Simulation summary

crystal	system	method	remark	mean energy of reaction per molecule [eV]	ΔE_rxn for re-adsorbing the most weakly bound molecule [eV]
amorphous SiO₂ with 4.1×10¹⁴ OH/cm²	full inhibitor layer of butyl(dimethylamino)dimethylsilane (bound by SiMe2(nBu)(NMe2) + H* → SiC6H15* + C2H7N), 1.45 nm² slab cell, inhibitor loading 2.1 molecules/nm²	ωB97M-V//r2SCAN+rVV10	r2SCAN+rVV10 missed its lab check on layers' densities and losses; one patch of a glass that a learned potential made; the slab has a lower form	-1.30	-1.42